Simulation summary

crystal & space group & case & functional & remark & result \\
\hline
isolated Co adatom on Al(111) with 25% Ir in the top layer & - & - & r2SCAN+rVV10 & this method missed its lab check on metal adatoms; a lower site may have been missed; the adatom is metastable, as it's lower once it enters or rearranges the surface; the added element's arrangement is assumed & E$_{ad}$, free-atom reference (negative for exothermic adsorption) -2.911 eV \\
antipolar orthorhombic (Pbca) Hf0.5Zr0.5O2 with Sr on 6.25% of the cation sites and compensating vacancies on 3.12% of the O sites & - & clamped to the polar phase's (111) plane at -2% biaxial strain, in its own lowest orientation, one quasi-random Hf15Zr15Sr2O62 cell & LDA & not checked against measurements & smallest pseudocubic lattice constant 4.952 Å; median of the three pseudocubic lattice parameters 5.042 Å; longest pseudocubic lattice constant 5.185 Å \\
reaction 2 MoOCl4(g) + 3 SiH4(g) → Mo(s) + MoO2Cl2(g) + 3 SiCl2(g) + 6 H2(g) & - & - & ωB97M-V with measured sublimation enthalpies & this method missed its lab check & enthalpy of reaction at 298 K -1.78 eV \\
wurtzite GaN & - & interstitial tantalum atom (Ta$_\text{i}$), total magnetic moment 1 μB for q = +4 and 0 μB for q = +3, metastable configuration at q = +4 & HSE06 & the same atoms are lower as another defect; an unsure charge correction; such energies were too low in their lab check & vertical emission energy for radiative electron capture at charge state +4 1.73 eV; vertical excitation energy from the defect level to the CBM, initial charge state +3 3.19 eV; optical ionization energy (vertical) for hole detrapping from charge +4 1.48 eV \\
a-InGaZnO (In:Ga:Zn = 1:1:4) & - & In atom (bonded to 5 O at 2.08 to 2.22 Å), pristine, quenched model 5 & LAK on r2SCAN geometries & such values missed their lab check, which had only other elements; a learned potential made the glass & ¹¹⁵In quadrupolar coupling constant C_Q -204 MHz \\
Al$_{2}$O$_{3}$ on the In-terminated InP(001) surface & - & O atom (bonded to 1 P at 1.70 Å and 2 Al at 1.93 to 1.94 Å; bonded to the added P; 0.9 Å into the amorphous Al2O3 from the interface) at P on In's site (charge 0; 0.4 Å into the InP from the interface) in a stack & r2SCAN ΔSCF on HSE06 geometries & atoms' shifts narrowly missed their lab check; one small model of the interface; this charge may be bound only by the small cell & E$_{B}$ − ⟨E$_{B}$⟩ for O 1s (average taken inside the amorphous Al$_{2}$O$_{3}$ without the defect) 0.60 eV \\
CHC(C)N(ads) → CHCC(ads) + N(ads) on CoSi$_{2}$(110) with mixed Co/Si termination & - & - & r2SCAN+rVV10//rev-vdW-DF2 & not checked against measurements & ΔE$_{rxn}$ (species adsorbed separately) 0.73 eV \\
HCHO(ads) → HCO(ads) + H(ads) on Ru(0001) at a PhEt precoverage of 1.3 nm⁻² & - & 1.59 nm² cell, PhEt: ethylbenzene & harmonic transition-state theory on optB88-vdW//rev-vdW-DF2 & the same calculation in rev-vdW-DF2 missed its lab check on clean surfaces' barriers; an adsorbed state may be short-lived & log10 of the site-normalized backward rate constant in s⁻¹ at unit coverages, 300 °C 7.8 \\
amorphous-phase Ga$_{2}$O$_{3}$ & - & O atom (bonded to 3 Ga; 2.71 Å from the defect) at an O vacancy (charge 0; the missing O was bonded to 3 Ga; nearest metals Ga at 1.4 Å, Ga at 1.6 Å, Ga at 2.3 Å, Ga at 3.1 Å and Ga at 3.6 Å) & LAK on r2SCAN geometries & such values missed their lab check; a learned potential made the glass & ¹⁷O quadrupole coupling C_Q (eQV_zz/h) 5.34 MHz \\
Si on C's site near the interface of nitrided SiO2 on the polar faces of 4H-SiC & - & 3.1 Å into the 4H-SiC from interface 2, the C face, (000-1), of 4H-SiC against nitrided SiO2, at a site bonded to 4 Si & HSE06 & one site in one model; a metastable level; not converged with the cell's size; a broken-symmetry spin state; this method missed its lab check & vertical (+2 → +1) level relative to the valence band maximum of 4H-SiC 0.63 eV; reorganisation energy released in charge state +1 after vertical charge transition from +2 0.46 eV; vertical (+1 → +2) level relative to the valence band maximum of 4H-SiC -0.08 eV; reorganisation energy released in charge state +2 after vertical charge transition from +1 0.24 eV; configuration-coordinate difference ΔQ between the +2 and +1 charge states 1.3 amu^½ Å \\
a-InGaZnO (In:Ga:Zn = 2:1:1) & - & In atom (bonded to 6 O; 3.69 Å from the defect) at an O vacancy (charge 0; the missing O was bonded to 1 In, 2 Ga and 1 Zn; nearest metals Ga at 1.6 Å, Ga at 1.6 Å, In at 2.2 Å, Zn at 2.4 Å and In at 3.7 Å) & LAK on r2SCAN geometries & such values missed their lab check, which had only other elements; a learned potential made the glass & ¹¹⁵In quadrupolar coupling constant C_Q -213 MHz \\
the aqueous cleavage of the Ga-N bond of GaF2(H2O)-NHGa(OH)2(H2O) (a cluster model of GaN) by H2O2 (keeping its O-O bond) & - & 3 further explicit waters, etchant at 1 mol/L, an alternative to the lowest path found, a path on which the metal first binds the new group & LC-ωPBE-D3(BJ)/SMD//B3LYP-D4 & this method missed its lab check; the metal has fewer neighbors than in many solids, so may react far more easily than its film; the metal may hold too few waters; ωB97M-V's barriers on metals are below measured ones; forms with a further bridge, which can be much lower, were left out & ΔG‡ at 25 °C (maximum rise in G from the reactants or any prior minimum) 76.6 kJ mol⁻¹ \\
interstitial H near the interface of amorphous Al2O3 on ZnO(11-20) & - & 1.9 Å inside a-Al$_{2}$O$_{3}$ from interface 1, coordinated by 1 O (q = +1) or 1 Al (q = -1) & TASK & one site in one model; shallow levels aren't counted & stable charge state for E$_{F}$ from E$_{V}$ to E$_{C}$ in ZnO 1 e \\
Si-O bond breaking by acid hydrolysis (H$_{3}$O⁺, aqueous) in the Si(OSiH$_{3}$)(OH)$_{2}$-OSiH$_{3}$ cluster model of SiO$_{2}$ & - & extra explicit waters: 2, etchant: 1 M, mechanism: associative & ωB97M-V/SMD//B3LYP-D4 & this method missed its lab check; probably too high, as the hydronium must stay beside the bond & gas-phase electronic contribution to ΔG‡ at 25 °C -49.1 kJ mol⁻¹; implicit-solvent correction to the activation free energy at 25 °C 71.8 kJ mol⁻¹; zero-point correction to the Gibbs free energy barrier at 25 °C 6.7 kJ mol⁻¹; thermal enthalpy contribution to ΔG‡ at 25 °C -0.8 kJ mol⁻¹; −TΔS contribution to ΔG‡ at 25 °C 54.3 kJ mol⁻¹ \\
wurtzite AlN & P6$_{3}$mc & sulfur substituting for nitrogen (S$_\text{N}$), charge 0, spin 1/2, about Cs symmetry, nucleus: Al with 4 N at 1.88 to 1.91 Å, 3.26 Å from the atom with the most spin & HSE06 & the isotropic part lacks core polarization & isotropic ²⁷Al HFCC 46.7 MHz; ²⁷Al dipolar hyperfine coupling b (A$_{∥}$ = a$_{iso}$ + 2b) 1.44 MHz \\
SiO$_{2}$(101) (α-cristobalite, 4.9 single silanols/nm²) & - & band of the Si-O stretch of OH bonded to Si (the higher in wavenumber of 2 such; one mode per cell) at the reacting site after the step O-H* + HfCp(NMe2)3 → O-Hf(C5H5)(NMe2)2* + HNMe2, simulation cell of 1.6 nm² & r2SCAN+rVV10 & the product may have lower forms & average bond length for the stretching mode 1.609 Å; k$_{∥}$ (Cartesian, interatomic, along the bond) 27.8 eV/Å²; weight of the assigned motion in the band 76 % \\
amorphous gallium-zinc oxide (1:5 Ga:Zn) & - & Zn atom (bonded to 4 O at 1.91 to 2.09 Å), pristine, quenched model 5 & r2SCAN with semicore states & such values missed their lab check; a learned potential made the glass & ⁶⁷Zn NMR quadrupolar coupling parameter C_Q -25.0 MHz \\
the reaction AlH(N(CH3)2)2* → Al(N(CH3)2)2* + H* on Al-terminated Ni2Al3(10-11) & - & - & RPBE//rev-vdW-DF2 & this method puts whole depositions too far uphill & ΔE$_{rxn}$ (species adsorbed separately) 0.30 eV \\
isolated Pb atom on defective free-standing ML 1H-MoTe$_{2}$ (one V_Te, upper Te sublayer) & - & at the first-order saddle point of the penetration path & r2SCAN+rVV10 & - & sheet deformation energy 6.26 eV \\
ordered Hf$_{0.5}$Zr$_{0.5}$O$_{2}$ & Pc & complex formed by yttrium substituting for zirconium and an interstitial hydrogen atom (Y$_\text{Zr}$–H$_\text{i}$), polar orthorhombic phase, Hf and Zr in alternate (001) planes, charge -1, spin 1/2, about C1 symmetry, nucleus: Zr with 7 O at 2.11 to 2.28 Å and 1 H at 2.50 Å, with the most spin & r2SCAN on HSE06 geometries & hardly checked against measurements for such a metal; this charge is never the stable one; the orbital term is left out, and may be large; the isotropic part lacks core polarization; in a test radical the isotropic part was over 25% off the all-electron value & Zr-91 spin-dipolar hyperfine constant A$_{dip}$ (A∥ = A$_{iso}$ + 2A_dip) -16.2 MHz \\
decomposition of CH$_{3}$CH$_{2}$OH* into CH$_{3}$CHOH* and H* over Ir(111) with MeCp preadsorbed at 1.9 × 10¹⁴ cm⁻² & - & A = 1.61 nm² & r2SCAN+rVV10//rev-vdW-DF2 & the same calculation in rev-vdW-DF2 missed its lab check on clean surfaces' barriers; any barrier to entering the layer is left out & apparent activation energy relative to the gas-phase reactant -0.15 eV \\
BN & F$\bar{4}$3m & complex formed by a nitrogen vacancy defect and an interstitial hydrogen atom (Vac$_\text{N}$–H$_\text{i}$), charge +1, spin 1/2, about C3v symmetry, nucleus: B with 4 N at 1.55 to 1.59 Å, 4.3 Å from the atom with the most spin, mean of 3 alike & DD-PBE0 on HSE06 geometries & - & ¹¹B isotropic HFCC 6.96 MHz; ¹¹B anisotropic hyperfine constant b (A∥ = a + 2b) 0.96 MHz; ¹¹B quadrupolar coupling constant C$_{Q}$ 0.48 MHz; net unpaired spin inside the atomic Voronoi polyhedron 0.008 electrons \\
H-terminated Si$_{0.5}$Ge$_{0.5}$(100)-(2×1) with one H per dimer atom & - & etch step (*Ge)(*Si)(*SiH)GeH + H2O(g) → (*Ge)(*Si)GeH(OH) + *SiH2 (H2O breaking the Ge-Si dimer bond), Ge site, starting neighbours H 1.54 Å, Si 2.40 Å, Si 2.46 Å, Ge 2.44 Å, the 2.46 Å bond breaks, 1.22 nm² surface cell & r2SCAN+rVV10 & one random arrangement of the alloy & ZPE correction to the activation energy from the adsorbed state -0.02 eV; transition-state ZPVE relative to that of the separated reactants 0.03 eV; change in zero-point energy upon adsorption, before reaction 0.05 eV; vibrational zero-point correction to the product energy with respect to the infinitely separated reactants -0.02 eV \\
a-InGaZnO (In:Ga:Zn = 3:1:1) & - & O atom (bonded to 2 In and 1 Zn at 2.01 to 2.08 Å), pristine, quenched model 5 & LAK on r2SCAN geometries & such values missed their lab check; a learned potential made the glass & ¹⁷O quadrupole coupling C_Q (eQV_zz/h) 5.68 MHz \\